Calculated properties

According to ωB97M-V/SMD//B3LYP-D4, hydrolytic cleavage of the silicon–oxygen bond of the SiO$_2$ model compound Si(OH)$_3$-OSiF$_3$ facilitated by aqueous H$_3$PO$_4$ (3 additional explicit H₂O, etchant at 1 mol L⁻¹, associative reaction path) (remark: this method missed its lab check) has a Gibbs energy of the reactant complex relative to the separated reactants (25 °C) of 9.6 kJ/mol, a Gibbs energy of the first transition state relative to the separated reactants (Si-O forms, 25 °C) of 51.8 kJ/mol, a Gibbs energy of the first intermediate relative to the separated reactants (adduct, 25 °C) of 49.5 kJ/mol, a Gibbs energy of the second intermediate relative to the separated reactants (adduct, 25 °C) of 61.5 kJ/mol, a Gibbs energy of the third transition state relative to the separated reactants (Si-O breaks and H transfer, 25 °C) of 78.6 kJ/mol and a Gibbs energy of the product complex relative to the separated reactants (25 °C) of 37.4 kJ/mol. At the ωB97M-V/SMD//B3LYP-D4 level, the aqueous-phase oxidation, with HO$_2$⁻ as the oxidant, of the germanium–silicon bond in the Ge(OSiH$_3$)$_2$(SiH$_3$)-SiH$_3$ cluster used to model SiGe under its native oxide (3 extra explicit H2O, [etchant] = 1 M, multistep oxidation pathway) (remark: this method missed its lab check) shows a Gibbs energy of the reactant complex relative to the separated reactants (25 °C) of 16.4 kJ/mol, a Gibbs energy of the first transition state relative to the separated reactants (Si-O forms, 25 °C) of 18.8 kJ/mol, a Gibbs energy of the first intermediate relative to the separated reactants (with the bond whole, 25 °C) of -19.4 kJ/mol, a Gibbs energy of the second intermediate relative to the separated reactants (with the bond broken and nothing in its place, 25 °C) of -30.8 kJ/mol, a Gibbs energy of the third transition state relative to the separated reactants (Ge-O forms, O-O breaks and H transfer, 25 °C) of 7.3 kJ/mol and a Gibbs energy of the product complex relative to the separated reactants (25 °C) of -465.7 kJ/mol. According to PBE0-D3(BJ)/SMD//B3LYP-D4, the aqueous cleavage of the In-N bond of In(OH)2(H2O)-NHIn(OH)2(H2O) (a cluster model of InN) by HCl (3 further explicit waters, etchant at 1 mol/L, its parts already together, a path on which the metal first binds the new group) (remark: this method missed its lab check; includes the metal's uptake of water; the metal may hold too few waters; forms with a further bridge, which can be much lower, were left out) has a Gibbs energy of the reactant complex relative to the separated reactants (25 °C) of -74.1 kJ/mol, a Gibbs energy of the intermediate relative to the separated reactants (with the bond whole and a new group other than water on the metal, 25 °C) of -90.4 kJ/mol, a Gibbs energy of the second transition state relative to the separated reactants (In-N breaks, 25 °C) of -36.0 kJ/mol and a Gibbs energy of the product complex relative to the separated reactants (25 °C) of -89.2 kJ/mol. At the ωB97M-V/C-PCM//B3LYP-D4 level, the aqueous reaction SiF$_3$-N(SiH$_3$)$_2$ + HF + HCl (Si–N cleavage, silicon nitride cluster model) (3 extra explicit H2O, [preassociated etchant] = 1 M, associative mechanism) (remark: this method missed its lab check) shows a Gibbs energy of the reactant complex relative to the separated reactants (25 °C) of 35.7 kJ/mol, a Gibbs energy of the first transition state relative to the separated reactants (Si-F forms, 25 °C) of 54.0 kJ/mol, a Gibbs energy of the first intermediate relative to the separated reactants (adduct, 25 °C) of 50.2 kJ/mol, a Gibbs energy of the second transition state relative to the separated reactants (H transfer, 25 °C) of 49.4 kJ/mol, a Gibbs energy of the second intermediate relative to the separated reactants (adduct, 25 °C) of 8.0 kJ/mol and a Gibbs energy of the third transition state relative to the separated reactants (Si-O forms and H transfer, 25 °C) of 12.9 kJ/mol. According to r2SCAN-D4/SMD//B3LYP-D4, the aqueous cleavage of the Si-O bond of Si(NH2)(OH)2-OSiH3 (a cluster model of silicon oxynitride) by water (3 further explicit waters, in pure water, associative path) (remark: this method missed its lab check) has a Gibbs energy of the reactant complex relative to the separated reactants (25 °C) of 1.7 kJ/mol, a Gibbs energy of the first transition state relative to the separated reactants (Si-O forms and 2 H transfers, 25 °C) of 38.1 kJ/mol, a Gibbs energy of the intermediate relative to the separated reactants (adduct, 25 °C) of -16.7 kJ/mol, a Gibbs energy of the second transition state relative to the separated reactants (Si-O breaks, 25 °C) of 44.1 kJ/mol and a Gibbs energy of the product complex relative to the separated reactants (25 °C) of 3.3 kJ/mol. According to ωB97M-V/SMD//B3LYP-D4, Ge–H bond cleavage in the germanium cluster model GeH(GeH$_3$)(OH)-H by HF$_2$⁻ in aqueous solution (extra explicit H2O: 3, etchant: 1 mol/L, pathway: direct, no adduct) (remark: this method missed its lab check) has a Gibbs energy of the reactant complex relative to the separated reactants (25 °C) of 19.5 kJ/mol, a Gibbs energy of the transition state relative to the separated reactants (Ge-F forms, Ge-H breaks and H transfer, 25 °C) of 117.5 kJ/mol and a Gibbs energy of the product complex relative to the separated reactants (25 °C) of -10.5 kJ/mol. At the LC-ωPBE-D3(BJ)/SMD//B3LYP-D4 level, the aqueous oxidation of the Si-Si bond of SiH3-SiH3 (a cluster model of silicon) by peracetic acid (3 further explicit waters, etchant at 1 mol/L, one-step oxidation) (remark: this method missed its lab check) shows a Gibbs energy of the reactant complex relative to the separated reactants (25 °C) of 22.0 kJ/mol, a Gibbs energy of the transition state relative to the separated reactants (2 Si-O bonds form, Si-Si breaks, O-O breaks and H transfer, 25 °C) of 135.6 kJ/mol and a Gibbs energy of the product complex relative to the separated reactants (25 °C) of -473.7 kJ/mol. At the ωB97M-V/SMD//B3LYP-D4 level, the aqueous oxidation of the Si-H bond of Si(OSiH3)(SiH3)2-H (a cluster model of silicon's native oxide) by H2O2 (3 extra explicit H2O, [etchant] = 1 M, multistep oxidation pathway) (remark: this method missed its lab check) shows a Gibbs energy of the reactant complex relative to the separated reactants (25 °C) of 31.0 kJ/mol, a Gibbs energy of the intermediate relative to the separated reactants (adduct, 25 °C) of 78.2 kJ/mol, a Gibbs energy of the second transition state relative to the separated reactants (H-O forms, Si-H breaks, O-O breaks and H transfer, 25 °C) of 128.6 kJ/mol and a Gibbs energy of the product complex relative to the separated reactants (25 °C) of -416.7 kJ/mol. At the ωB97M-V/SMD//B3LYP-D4 level, the aqueous cleavage of the Si-N bond of Si(CH2SiH3)(OH)2-NHSiH3 (a cluster model of SiCN) by water (helped by H3PO4) (3 further explicit waters, etchant at 1 mol/L, associative path) (remark: this method missed its lab check) shows a Gibbs energy of the reactant complex relative to the separated reactants (25 °C) of 28.4 kJ/mol, a Gibbs energy of the first transition state relative to the separated reactants (Si-O forms, 25 °C) of 41.8 kJ/mol, a Gibbs energy of the first intermediate relative to the separated reactants (adduct, 25 °C) of 31.1 kJ/mol, a Gibbs energy of the second intermediate relative to the separated reactants (adduct, 25 °C) of 24.8 kJ/mol, a Gibbs energy of the third transition state relative to the separated reactants (Si-N breaks, 25 °C) of 27.0 kJ/mol and a Gibbs energy of the product complex relative to the separated reactants (25 °C) of -30.8 kJ/mol. At the ωB97M-V/C-PCM//B3LYP-D4 level, Si–Si bond scission by OH⁻ in water for the silicon model cluster Si(OH)$_3$–SiH$_3$ (2 additional explicit H₂O, etchant at 1 mol L⁻¹, associative reaction path) (remark: this method missed its lab check) shows a Gibbs energy of the reactant complex relative to the separated reactants (25 °C) of -32.0 kJ/mol, a Gibbs energy of the first transition state relative to the separated reactants (Si-O forms and H transfer, 25 °C) of 11.7 kJ/mol, a Gibbs energy of the first intermediate relative to the separated reactants (adduct, 25 °C) of -7.2 kJ/mol, a Gibbs energy of the second transition state relative to the separated reactants (Si-Si breaks, 25 °C) of -10.6 kJ/mol, a Gibbs energy of the second intermediate relative to the separated reactants (with the bond broken and a new group on the center, 25 °C) of -49.4 kJ/mol and a Gibbs energy of the third transition state relative to the separated reactants (H transfer, 25 °C) of -43.6 kJ/mol. At the LC-ωPBE-D3(BJ)/SMD//B3LYP-D4 level, acidic Si–O hydrolysis (cluster: Si(OH)F$_2$-OSi(OH)$_3$, model for: SiO$_2$, etchant: aq. H$_3$O⁺) (3 additional explicit H₂O, etchant at 1 mol L⁻¹, associative reaction path) (remark: this method missed its lab check; probably too high, as the hydronium must stay beside the bond) shows a Gibbs energy of the reactant complex relative to the separated reactants (25 °C) of 26.3 kJ/mol, a Gibbs energy of the first transition state relative to the separated reactants (Si-O forms, 25 °C) of 59.5 kJ/mol, a Gibbs energy of the first intermediate relative to the separated reactants (adduct, 25 °C) of 49.2 kJ/mol, a Gibbs energy of the second transition state relative to the separated reactants (H transfer, 25 °C) of 72.6 kJ/mol, a Gibbs energy of the second intermediate relative to the separated reactants (adduct, 25 °C) of 69.8 kJ/mol and a Gibbs energy of the third transition state relative to the separated reactants (H transfer, 25 °C) of 72.5 kJ/mol. According to r2SCAN-D4/SMD//B3LYP-D4, acidic Si–O hydrolysis (cluster: SiF$_3$-OSi(OH)F$_2$, model for: SiO$_2$, etchant: aq. H$_3$O⁺) (3 additional explicit H₂O, etchant at 1 mol L⁻¹, associative reaction path) (remark: this method missed its lab check; probably too high, as the hydronium must stay beside the bond) has a Gibbs energy of the reactant complex relative to the separated reactants (25 °C) of 25.8 kJ/mol, a Gibbs energy of the first transition state relative to the separated reactants (Si-O forms, 25 °C) of 48.5 kJ/mol, a Gibbs energy of the intermediate relative to the separated reactants (adduct, 25 °C) of 37.6 kJ/mol, a Gibbs energy of the second transition state relative to the separated reactants (Si-O breaks and 2 H transfers, 25 °C) of 60.7 kJ/mol and a Gibbs energy of the product complex relative to the separated reactants (25 °C) of 46.7 kJ/mol. According to ωB97M-V/SMD//B3LYP-D4, HF$_2$⁻-mediated Si–N bond scission in the SiCN model cluster Si(CH$_3$)$_2$(NH$_2$)-NHSiH$_3$ in water (3 additional explicit H₂O, etchant at 1 mol L⁻¹, associative reaction path) (remark: this method missed its lab check) has a Gibbs energy of the reactant complex relative to the separated reactants (25 °C) of 14.2 kJ/mol, a Gibbs energy of the first transition state relative to the separated reactants (Si-F forms, 25 °C) of 52.8 kJ/mol, a Gibbs energy of the first intermediate relative to the separated reactants (adduct, 25 °C) of -13.7 kJ/mol, a Gibbs energy of the second intermediate relative to the separated reactants (adduct, 25 °C) of 65.3 kJ/mol and a Gibbs energy of the product complex relative to the separated reactants (25 °C) of -19.4 kJ/mol. At the ωB97M-V/SMD//B3LYP-D4 level, the HF-assisted reaction of H2O with SiH(SiH$_3$)$_2$-H (Si cluster model) that breaks the Si–H bond in aqueous solution (3 additional explicit H₂O, etchant at 1 mol L⁻¹, associative reaction path) (remark: this method missed its lab check) shows a Gibbs energy of the reactant complex relative to the separated reactants (25 °C) of 31.5 kJ/mol, a Gibbs energy of the first transition state relative to the separated reactants (Si-O forms and H transfer, 25 °C) of 134.3 kJ/mol, a Gibbs energy of the intermediate relative to the separated reactants (adduct, 25 °C) of 128.7 kJ/mol and a Gibbs energy of the product complex relative to the separated reactants (25 °C) of -16.2 kJ/mol. According to r2SCAN-D4/SMD//B3LYP-D4, the aqueous oxidation of the Si-H bond of Si(SiH3)(PH2)(OH)-H (a cluster model of silicon with phosphorus) by HO2⁻ (3 extra explicit H2O, [etchant] = 1 M, multistep oxidation pathway) (remark: this method missed its lab check) has a Gibbs energy of the reactant complex relative to the separated reactants (25 °C) of -15.5 kJ/mol, a Gibbs energy of the first transition state relative to the separated reactants (Si-O forms, 25 °C) of 13.3 kJ/mol, a Gibbs energy of the intermediate relative to the separated reactants (adduct, 25 °C) of -10.2 kJ/mol, a Gibbs energy of the second transition state relative to the separated reactants (H-O forms, Si-H breaks, O-O breaks and H transfer, 25 °C) of 3.8 kJ/mol and a Gibbs energy of the product complex relative to the separated reactants (25 °C) of -456.1 kJ/mol. According to ωB97M-V/SMD//B3LYP-D4, the aqueous B(OH)$_2$-NHSiH$_3$ + HF reaction (B–N cleavage, SiBN cluster model) (3 additional explicit H₂O, etchant at 1 mol L⁻¹, associative reaction path) (remark: this method missed its lab check) has a Gibbs energy of the reactant complex relative to the separated reactants (25 °C) of 20.8 kJ/mol, a Gibbs energy of the first transition state relative to the separated reactants (B-F forms and H transfer, 25 °C) of 72.1 kJ/mol, a Gibbs energy of the first intermediate relative to the separated reactants (adduct, 25 °C) of 54.3 kJ/mol, a Gibbs energy of the second transition state relative to the separated reactants (2 H transfers, 25 °C) of 57.3 kJ/mol, a Gibbs energy of the second intermediate relative to the separated reactants (adduct, 25 °C) of -2.6 kJ/mol and a Gibbs energy of the third transition state relative to the separated reactants (B-N breaks, 25 °C) of 11.4 kJ/mol. At the PBE0-D3(BJ)/SMD//B3LYP-D4 level, aqueous-phase Si–N bond cleavage by H2O in the silicon nitride model cluster Si(NH$_2$)$_3$-NHSiF$_3$ (model with 3 extra explicit waters, reacting associatively in pure water) (remark: this method missed its lab check) shows a Gibbs energy of the reactant complex relative to the separated reactants (25 °C) of 7.7 kJ/mol, a Gibbs energy of the first transition state relative to the separated reactants (Si-O forms, 25 °C) of 78.1 kJ/mol, a Gibbs energy of the first intermediate relative to the separated reactants (adduct, 25 °C) of 71.7 kJ/mol, a Gibbs energy of the second intermediate relative to the separated reactants (adduct, 25 °C) of 6.4 kJ/mol, a Gibbs energy of the third transition state relative to the separated reactants (Si-N breaks, 25 °C) of 70.0 kJ/mol and a Gibbs energy of the product complex relative to the separated reactants (25 °C) of -43.6 kJ/mol. At the PBE0-D3(BJ)/SMD//B3LYP-D4 level, the aqueous cleavage of the Si-O bond of Si(OH)3-OSiH3 (a cluster model of SiO2) by HF2⁻ (3 further explicit waters, etchant at 1 mol/L, associative path) (remark: this method missed its lab check) shows a Gibbs energy of the reactant complex relative to the separated reactants (25 °C) of 10.7 kJ/mol, a Gibbs energy of the first transition state relative to the separated reactants (Si-F forms and H transfer, 25 °C) of 47.8 kJ/mol, a Gibbs energy of the intermediate relative to the separated reactants (adduct, 25 °C) of 35.2 kJ/mol, a Gibbs energy of the second transition state relative to the separated reactants (Si-O breaks and H transfer, 25 °C) of 46.1 kJ/mol and a Gibbs energy of the product complex relative to the separated reactants (25 °C) of 2.3 kJ/mol. According to ωB97M-V/C-PCM//B3LYP-D4, the Si-N bond-breaking reaction of the SiON model cluster Si(OSiH$_3$)(NH$_2$)$_2$-NHSiH$_3$ by acid hydrolysis with H$_3$O⁺ as the aqueous etchant (3 additional explicit H₂O, etchant at 1 mol L⁻¹, associative reaction path) (remark: this method missed its lab check) has a Gibbs energy of the reactant complex relative to the separated reactants (25 °C) of -13.0 kJ/mol, a Gibbs energy of the first transition state relative to the separated reactants (Si-O forms, 25 °C) of 5.4 kJ/mol, a Gibbs energy of the first intermediate relative to the separated reactants (adduct, 25 °C) of -14.8 kJ/mol, a Gibbs energy of the second intermediate relative to the separated reactants (adduct, 25 °C) of 3.0 kJ/mol, a Gibbs energy of the third intermediate relative to the separated reactants (adduct, 25 °C) of -59.9 kJ/mol and a Gibbs energy of the fourth transition state relative to the separated reactants (Si-O forms, 25 °C) of -26.4 kJ/mol. According to ωB97M-V/C-PCM//B3LYP-D4, H$_2$PO$_4$⁻-mediated Si–O bond scission in the SiO$_2$ model cluster Si(OH)$_2$F-OSiH$_3$ in water (3 additional explicit H₂O, etchant at 1 mol L⁻¹, associative reaction path) (remark: this method missed its lab check) has a Gibbs energy of the reactant complex relative to the separated reactants (25 °C) of 0.7 kJ/mol, a Gibbs energy of the first transition state relative to the separated reactants (Si-O forms, 25 °C) of 8.7 kJ/mol, a Gibbs energy of the first intermediate relative to the separated reactants (adduct, 25 °C) of 2.2 kJ/mol, a Gibbs energy of the second intermediate relative to the separated reactants (adduct, 25 °C) of 37.3 kJ/mol, a Gibbs energy of the third transition state relative to the separated reactants (Si-O breaks, 25 °C) of 40.4 kJ/mol and a Gibbs energy of the product complex relative to the separated reactants (25 °C) of 10.9 kJ/mol. At the PBE0-D3(BJ)/SMD//B3LYP-D4 level, the aqueous cleavage of the Si-O bond of Si(OH)3-OPO(OH)2 (a cluster model of phosphosilicate glass) by water (helped by H3PO4) (3 additional explicit H₂O, etchant at 1 mol L⁻¹, associative reaction path) (remark: this method missed its lab check) shows a Gibbs energy of the reactant complex relative to the separated reactants (25 °C) of -25.2 kJ/mol, a Gibbs energy of the first transition state relative to the separated reactants (Si-O forms, 25 °C) of 28.7 kJ/mol, a Gibbs energy of the first intermediate relative to the separated reactants (adduct, 25 °C) of 14.5 kJ/mol, a Gibbs energy of the second intermediate relative to the separated reactants (adduct, 25 °C) of 21.5 kJ/mol, a Gibbs energy of the third transition state relative to the separated reactants (Si-O breaks, 25 °C) of 25.6 kJ/mol and a Gibbs energy of the product complex relative to the separated reactants (25 °C) of -12.2 kJ/mol. According to PBE0-D3(BJ)/SMD//B3LYP-D4, the aqueous cleavage of the B-O bond of B(OH)2-OSi(OH)3 (a cluster model of borosilicate glass) by HF with HCl (3 extra explicit H2O, [preassociated etchant] = 1 M, associative mechanism) (remark: this method missed its lab check) has a Gibbs energy of the reactant complex relative to the separated reactants (25 °C) of 17.7 kJ/mol, a Gibbs energy of the first transition state relative to the separated reactants (B-F forms and H transfer, 25 °C) of 36.5 kJ/mol, a Gibbs energy of the first intermediate relative to the separated reactants (adduct, 25 °C) of 24.3 kJ/mol, a Gibbs energy of the second intermediate relative to the separated reactants (adduct, 25 °C) of 25.2 kJ/mol, a Gibbs energy of the third transition state relative to the separated reactants (B-O breaks, 25 °C) of 32.2 kJ/mol and a Gibbs energy of the product complex relative to the separated reactants (25 °C) of 10.6 kJ/mol. According to r2SCAN-D4/SMD//B3LYP-D4, the aqueous cleavage of the Si-Si bond of SiH(OSiH3)(SiH3)-SiH3 (a cluster model of silicon's native oxide) by water (model with 3 extra explicit waters, reacting associatively in pure water) (remark: this method missed its lab check) has a Gibbs energy of the reactant complex relative to the separated reactants (25 °C) of 24.0 kJ/mol, a Gibbs energy of the first transition state relative to the separated reactants (Si-O forms, 25 °C) of 83.6 kJ/mol, a Gibbs energy of the first intermediate relative to the separated reactants (adduct, 25 °C) of 77.2 kJ/mol, a Gibbs energy of the second intermediate relative to the separated reactants (adduct, 25 °C) of 80.3 kJ/mol, a Gibbs energy of the third transition state relative to the separated reactants (Si-Si breaks and 2 H transfers, 25 °C) of 102.9 kJ/mol and a Gibbs energy of the product complex relative to the separated reactants (25 °C) of -73.0 kJ/mol. According to LC-ωPBE-D3(BJ)/SMD//B3LYP-D4, the aqueous cleavage of the Si-O bond of C8H24O4Si4 (SMILES C[Si]1(C)O[Si](C)(C)O[Si:1](C)(C)[O:2][Si](C)(C)O1, between its mapped atoms) by acid hydrolysis with H3O⁺ (3 additional explicit H₂O, etchant at 1 mol L⁻¹, associative reaction path) (remark: this method missed its lab check; probably too high, as the hydronium must stay beside the bond) has a Gibbs energy of the reactant complex relative to the separated reactants (25 °C) of 25.0 kJ/mol, a Gibbs energy of the intermediate relative to the separated reactants (adduct, 25 °C) of 89.2 kJ/mol, a Gibbs energy of the second transition state relative to the separated reactants (Si-O breaks and H transfer, 25 °C) of 98.3 kJ/mol and a Gibbs energy of the product complex relative to the separated reactants (25 °C) of 46.1 kJ/mol.